r²SCAN+rVV10 predicts that GdBrCl in No. 186 has a calculated Eg (direct) of 0.88 eV.

r²SCAN gives CdSiP2 in I-42d a volume per atom of 21.2 Å³/atom.